Calculated properties

Ni9LaSi2 in I41/amd, r2SCAN lattice parameters and atomic positions | r²SCAN with spin–orbit coupling + Boltzmann transport with a constant mean free path (remark: not checked against measurements) | transverse orbital magnetoresistance Δρ/ρ at Bλ = 100 T nm (averaged over three axes) 2.9 % | transverse orbital magnetoresistance Δρ/ρ at Bλ = 1000 T nm (averaged over three axes) 63 % | orbital magnetoresistance with field parallel to current (average of three axes, B times mean free path = 100 T nm) 1.1 % | orbital magnetoresistance with field parallel to current (average of three axes, B times mean free path = 1000 T nm) 17 %
Ga4Ca in I4/mmm, r2SCAN lattice parameters and atomic positions | HSE06 + Boltzmann transport with a constant mean free path (remark: not checked against measurements) | transverse orbital magnetoresistance Δρ/ρ at Bλ = 100 T nm (averaged over three axes) 4.2 % | transverse orbital magnetoresistance Δρ/ρ at Bλ = 1000 T nm (averaged over three axes) 71 % | orbital magnetoresistance with field parallel to current (average of three axes, B times mean free path = 100 T nm) 2.5 % | orbital magnetoresistance with field parallel to current (average of three axes, B times mean free path = 1000 T nm) 30 %
Bi5HfLa3 in P63/mcm, r2SCAN lattice parameters and atomic positions | r²SCAN with spin–orbit coupling + Boltzmann transport with a constant mean free path (remark: not checked against measurements; without dispersion, so weakly bound layers or chains may lie too far apart) | transverse orbital magnetoresistance Δρ/ρ at Bλ = 100 T nm (averaged over three axes) 1.0 % | transverse orbital magnetoresistance Δρ/ρ at Bλ = 1000 T nm (averaged over three axes) 27 % | orbital magnetoresistance with field parallel to current (average of three axes, B times mean free path = 100 T nm) 0.52 % | orbital magnetoresistance with field parallel to current (average of three axes, B times mean free path = 1000 T nm) 8.5 %
ReTaSi in P-62m, r2SCAN lattice parameters and atomic positions | PBEsol + Boltzmann transport with a constant mean free path (remark: not checked against measurements) | transverse orbital magnetoresistance Δρ/ρ at Bλ = 100 T nm (averaged over three axes) 2.0 % | transverse orbital magnetoresistance Δρ/ρ at Bλ = 1000 T nm (averaged over three axes) 45 % | orbital magnetoresistance with field parallel to current (average of three axes, B times mean free path = 100 T nm) 0.93 % | orbital magnetoresistance with field parallel to current (average of three axes, B times mean free path = 1000 T nm) 16 %
LuB4 in P4/mbm, r2SCAN lattice parameters and atomic positions | r²SCAN with spin–orbit coupling + Boltzmann transport with a constant mean free path (remark: not checked against measurements) | transverse orbital magnetoresistance Δρ/ρ at Bλ = 100 T nm (averaged over three axes) 3.9 % | transverse orbital magnetoresistance Δρ/ρ at Bλ = 1000 T nm (averaged over three axes) 100 % | orbital magnetoresistance with field parallel to current (average of three axes, B times mean free path = 100 T nm) 1.5 % | orbital magnetoresistance with field parallel to current (average of three axes, B times mean free path = 1000 T nm) 24 %
MoSi2-type PdTi2, r2SCAN lattice parameters and atomic positions | r²SCAN + Boltzmann transport with a constant mean free path (remark: not checked against measurements) | transverse orbital magnetoresistance Δρ/ρ at Bλ = 100 T nm (averaged over three axes) 0.50 % | transverse orbital magnetoresistance Δρ/ρ at Bλ = 1000 T nm (averaged over three axes) 19 % | orbital magnetoresistance with field parallel to current (average of three axes, B times mean free path = 100 T nm) 0.30 % | orbital magnetoresistance with field parallel to current (average of three axes, B times mean free path = 1000 T nm) 11 %
PtZrGe in Pnma, r2SCAN-relaxed structure, b < a < c | r²SCAN + Boltzmann transport with a constant mean free path (remark: not checked against measurements; its Fermi surface is small, so slight doping could change this greatly) | transverse orbital magnetoresistance Δρ/ρ at Bλ = 100 T nm (averaged over three axes) 5.1 % | transverse orbital magnetoresistance Δρ/ρ at Bλ = 1000 T nm (averaged over three axes) 180 % | orbital magnetoresistance with field parallel to current (average of three axes, B times mean free path = 100 T nm) 0.97 % | orbital magnetoresistance with field parallel to current (average of three axes, B times mean free path = 1000 T nm) 15 %
LuNi4Sn in F-43m, r2SCAN structure | LAK + Boltzmann transport with a constant mean free path (remark: not checked against measurements) | transverse orbital magnetoresistance Δρ/ρ at Bλ = 100 T nm (averaged over three axes) 2.2 % | transverse orbital magnetoresistance Δρ/ρ at Bλ = 1000 T nm (averaged over three axes) 43 % | orbital magnetoresistance with field parallel to current (average of three axes, B times mean free path = 100 T nm) 1.0 % | orbital magnetoresistance with field parallel to current (average of three axes, B times mean free path = 1000 T nm) 17 %
Pt2Al in Pnma, r2SCAN structure, axes b < a < c | PBEsol + Boltzmann transport with a constant mean free path (remark: not checked against measurements) | transverse orbital magnetoresistance Δρ/ρ at Bλ = 100 T nm (averaged over three axes) 1.4 % | transverse orbital magnetoresistance Δρ/ρ at Bλ = 1000 T nm (averaged over three axes) 43 % | orbital magnetoresistance with field parallel to current (average of three axes, B times mean free path = 100 T nm) 0.79 % | orbital magnetoresistance with field parallel to current (average of three axes, B times mean free path = 1000 T nm) 21 %
1T-RhTe2 in P-3m1, r2SCAN lattice parameters and atomic positions | LAK + Boltzmann transport with a constant mean free path (remark: not checked against measurements; without dispersion, so weakly bound layers or chains may lie too far apart) | transverse orbital magnetoresistance Δρ/ρ at Bλ = 100 T nm (averaged over three axes) 0.74 % | transverse orbital magnetoresistance Δρ/ρ at Bλ = 1000 T nm (averaged over three axes) 24 % | orbital magnetoresistance with field parallel to current (average of three axes, B times mean free path = 100 T nm) 0.53 % | orbital magnetoresistance with field parallel to current (average of three axes, B times mean free path = 1000 T nm) 22 %
RhBaGe3 in I4mm, r2SCAN lattice parameters and atomic positions | LAK + Boltzmann transport with a constant mean free path (remark: not checked against measurements) | transverse orbital magnetoresistance Δρ/ρ at Bλ = 100 T nm (averaged over three axes) 0.97 % | transverse orbital magnetoresistance Δρ/ρ at Bλ = 1000 T nm (averaged over three axes) 28 % | orbital magnetoresistance with field parallel to current (average of three axes, B times mean free path = 100 T nm) 0.46 % | orbital magnetoresistance with field parallel to current (average of three axes, B times mean free path = 1000 T nm) 12 %
Cu3Pt9B5 in P-62m, r2SCAN lattice parameters and atomic positions | r²SCAN with spin–orbit coupling + Boltzmann transport with a constant mean free path (remark: not checked against measurements) | transverse orbital magnetoresistance Δρ/ρ at Bλ = 100 T nm (averaged over three axes) 1.7 % | transverse orbital magnetoresistance Δρ/ρ at Bλ = 1000 T nm (averaged over three axes) 61 % | orbital magnetoresistance with field parallel to current (average of three axes, B times mean free path = 100 T nm) 0.68 % | orbital magnetoresistance with field parallel to current (average of three axes, B times mean free path = 1000 T nm) 23 %
Pd5B2 in C2/c, r2SCAN-relaxed structure, b < c < a | LAK + Boltzmann transport with a constant mean free path (remark: not checked against measurements) | transverse orbital magnetoresistance Δρ/ρ at Bλ = 100 T nm (averaged over three axes) 2.7 % | transverse orbital magnetoresistance Δρ/ρ at Bλ = 1000 T nm (averaged over three axes) 59 % | orbital magnetoresistance with field parallel to current (average of three axes, B times mean free path = 100 T nm) 1.3 % | orbital magnetoresistance with field parallel to current (average of three axes, B times mean free path = 1000 T nm) 26 %
In9Ir2Ba in P6/mmm, r2SCAN lattice parameters and atomic positions | HSE06 + Boltzmann transport with a constant mean free path (remark: not checked against measurements) | transverse orbital magnetoresistance Δρ/ρ at Bλ = 100 T nm (averaged over three axes) 1.1 % | transverse orbital magnetoresistance Δρ/ρ at Bλ = 1000 T nm (averaged over three axes) 40 % | orbital magnetoresistance with field parallel to current (average of three axes, B times mean free path = 100 T nm) 0.49 % | orbital magnetoresistance with field parallel to current (average of three axes, B times mean free path = 1000 T nm) 16 %
D024 HfPd3 in P63/mmc, r2SCAN structure | LAK + Boltzmann transport with a constant mean free path (remark: not checked against measurements) | transverse orbital magnetoresistance Δρ/ρ at Bλ = 100 T nm (averaged over three axes) 0.82 % | transverse orbital magnetoresistance Δρ/ρ at Bλ = 1000 T nm (averaged over three axes) 36 % | orbital magnetoresistance with field parallel to current (average of three axes, B times mean free path = 100 T nm) 0.14 % | orbital magnetoresistance with field parallel to current (average of three axes, B times mean free path = 1000 T nm) 3.7 %
Ni12YB6 in R-3m, r2SCAN lattice parameters and atomic positions | r²SCAN with spin–orbit coupling + Boltzmann transport with a constant mean free path (remark: not checked against measurements) | transverse orbital magnetoresistance Δρ/ρ at Bλ = 100 T nm (averaged over three axes) 2.1 % | transverse orbital magnetoresistance Δρ/ρ at Bλ = 1000 T nm (averaged over three axes) 50 % | orbital magnetoresistance with field parallel to current (average of three axes, B times mean free path = 100 T nm) 0.95 % | orbital magnetoresistance with field parallel to current (average of three axes, B times mean free path = 1000 T nm) 21 %
PtScGe in Pnma, r2SCAN-relaxed structure, b < a < c | r²SCAN with spin–orbit coupling + Boltzmann transport with a constant mean free path (remark: not checked against measurements) | transverse orbital magnetoresistance Δρ/ρ at Bλ = 100 T nm (averaged over three axes) 3.0 % | transverse orbital magnetoresistance Δρ/ρ at Bλ = 1000 T nm (averaged over three axes) 70 % | orbital magnetoresistance with field parallel to current (average of three axes, B times mean free path = 100 T nm) 0.96 % | orbital magnetoresistance with field parallel to current (average of three axes, B times mean free path = 1000 T nm) 16 %
Ta3S2 in Aem2, r²SCAN geometry, c < a < b setting | LAK + Boltzmann transport with a constant mean free path (remark: not checked against measurements; its Fermi surface is small, so slight doping could change this greatly) | transverse orbital magnetoresistance Δρ/ρ at Bλ = 100 T nm (averaged over three axes) 5.4 % | transverse orbital magnetoresistance Δρ/ρ at Bλ = 1000 T nm (averaged over three axes) 170 % | orbital magnetoresistance with field parallel to current (average of three axes, B times mean free path = 100 T nm) 2.7 % | orbital magnetoresistance with field parallel to current (average of three axes, B times mean free path = 1000 T nm) 29 %
Ga9Rh2 in Pc, r2SCAN-relaxed structure, b < a < c | r²SCAN with spin–orbit coupling + Boltzmann transport with a constant mean free path (remark: not checked against measurements) | transverse orbital magnetoresistance Δρ/ρ at Bλ = 100 T nm (averaged over three axes) 3.2 % | transverse orbital magnetoresistance Δρ/ρ at Bλ = 1000 T nm (averaged over three axes) 67 % | orbital magnetoresistance with field parallel to current (average of three axes, B times mean free path = 100 T nm) 1.4 % | orbital magnetoresistance with field parallel to current (average of three axes, B times mean free path = 1000 T nm) 25 %
Zn12Lu in I4/mmm, r2SCAN lattice parameters and atomic positions | r²SCAN with spin–orbit coupling + Boltzmann transport with a constant mean free path (remark: not checked against measurements) | transverse orbital magnetoresistance Δρ/ρ at Bλ = 100 T nm (averaged over three axes) 3.0 % | transverse orbital magnetoresistance Δρ/ρ at Bλ = 1000 T nm (averaged over three axes) 74 % | orbital magnetoresistance with field parallel to current (average of three axes, B times mean free path = 100 T nm) 1.9 % | orbital magnetoresistance with field parallel to current (average of three axes, B times mean free path = 1000 T nm) 31 %
cubic Laves phase Mo2Zr, r2SCAN lattice parameters and atomic positions | PBEsol + Boltzmann transport with a constant mean free path (remark: not checked against measurements) | transverse orbital magnetoresistance Δρ/ρ at Bλ = 100 T nm (averaged over three axes) 0.52 % | transverse orbital magnetoresistance Δρ/ρ at Bλ = 1000 T nm (averaged over three axes) 23 % | orbital magnetoresistance with field parallel to current (average of three axes, B times mean free path = 100 T nm) 0.14 % | orbital magnetoresistance with field parallel to current (average of three axes, B times mean free path = 1000 T nm) 5.0 %
ScAg2 in I4/mmm, r2SCAN structure | r²SCAN + Boltzmann transport with a constant mean free path (remark: not checked against measurements) | transverse orbital magnetoresistance Δρ/ρ at Bλ = 100 T nm (averaged over three axes) 0.43 % | transverse orbital magnetoresistance Δρ/ρ at Bλ = 1000 T nm (averaged over three axes) 18 % | orbital magnetoresistance with field parallel to current (average of three axes, B times mean free path = 100 T nm) 0.23 % | orbital magnetoresistance with field parallel to current (average of three axes, B times mean free path = 1000 T nm) 10 %
ScPtGa in Pnma, r2SCAN structure, axes b < a < c | r²SCAN with spin–orbit coupling + Boltzmann transport with a constant mean free path (remark: not checked against measurements) | transverse orbital magnetoresistance Δρ/ρ at Bλ = 100 T nm (averaged over three axes) 2.3 % | transverse orbital magnetoresistance Δρ/ρ at Bλ = 1000 T nm (averaged over three axes) 54 % | orbital magnetoresistance with field parallel to current (average of three axes, B times mean free path = 100 T nm) 0.74 % | orbital magnetoresistance with field parallel to current (average of three axes, B times mean free path = 1000 T nm) 13 %
LaNi2AsN in Cmcm, r2SCAN structure, axes a < c < b | r²SCAN + Boltzmann transport with a constant mean free path (remark: not checked against measurements) | transverse orbital magnetoresistance Δρ/ρ at Bλ = 100 T nm (averaged over three axes) 2.1 % | transverse orbital magnetoresistance Δρ/ρ at Bλ = 1000 T nm (averaged over three axes) 50 % | orbital magnetoresistance with field parallel to current (average of three axes, B times mean free path = 100 T nm) 0.71 % | orbital magnetoresistance with field parallel to current (average of three axes, B times mean free path = 1000 T nm) 14 %